DFT results

Within r2SCAN, Nb5Si3 (#140) is found to have an ε″ (interband, 3 eV) of 18 and an ε″ (interband, 5 eV) of 11.
Zr3Au4 (#139) was studied in r2SCAN, where its ε″ (interband, 3 eV) equals 15 and its ε″ (interband, 5 eV) equals 13.
Within r2SCAN, BaSr2Pt9 (R-3m) is found to have an ε″ (interband, 3 eV) of 11 and an ε″ (interband, 5 eV) of 5.8.
Ca3Ir4Si4 (#217) was studied in r2SCAN, where its ε″ (interband, 3 eV) equals 7.4 and its ε″ (interband, 5 eV) equals 10.
Within r2SCAN+rVV10, La3BiS2 (#164) is found to have an ε″ (interband, 3 eV) of 7.2 and an ε″ (interband, 5 eV) of 5.8.
Within r2SCAN, Ti4CuN2 (Cmcm) is found to have an ε″ (interband, 0.5 eV) of 47, an ε″ (interband, 0.75 eV) of 51, an ε″ (interband, 1 eV) of 32, an ε″ (interband, 1.25 eV) of 27, an ε″ (interband, 1.5 eV) of 25 and an ε″ (interband, 2 eV) of 19.
IrCuSn4 (#141) was studied in r2SCAN, where its ε″ (interband, 3 eV) equals 14 and its ε″ (interband, 5 eV) equals 9.8.
CaNiAl3 (#11) was studied in r2SCAN, where its ε″ (interband, 3 eV) equals 14 and its ε″ (interband, 5 eV) equals 6.0.
Within r2SCAN, Sc4SnCBi (#63) is found to have an ε″ (interband, 3 eV) of 13 and an ε″ (interband, 5 eV) of 9.4.
lacunar spinel GaTa4Se8 was studied in r2SCAN, where its ε″ (interband, 0.5 eV) equals 3.1, its ε″ (interband, 0.75 eV) equals 0.49, its ε″ (interband, 1 eV) equals 11, its ε″ (interband, 1.25 eV) equals 3.1, its ε″ (interband, 1.5 eV) equals 0.89 and its ε″ (interband, 2 eV) equals 8.6.
Y4SiBiSe2 (#10) was studied in r2SCAN+rVV10, where its ε″ (interband, 3 eV) equals 8.5 and its ε″ (interband, 5 eV) equals 8.5.
Within r2SCAN, HfZr6Ti (#38) is found to have an ε″ (interband, 0.5 eV) of 40, an ε″ (interband, 0.75 eV) of 57, an ε″ (interband, 1 eV) of 45, an ε″ (interband, 1.25 eV) of 41, an ε″ (interband, 1.5 eV) of 34 and an ε″ (interband, 2 eV) of 28.